Computed values

* wurtzite AlN (space group P63mc), Mg on Al's site next to Zr on Al's site, charge +1, spin 1/2, about Cs symmetry, nucleus: Al with 4 N at 1.87 to 1.91 Å, 1.91 Å from the atom with the most spin: r2SCAN on HSE06 geometries (remark: the isotropic part lacks core polarization) a_iso(²⁷Al) -22.8 MHz, b(²⁷Al) = (A∥ − A_iso)/2 0.72 MHz